First-principles data

Calculations on CrFeIr2 in P4/mmm with DFT-r2SCAN yield a mean Bader charge (Cr) of 0.98 e, a mean Bader charge (Fe) of 0.72 e and a mean Bader charge (Ir) of -0.85 e.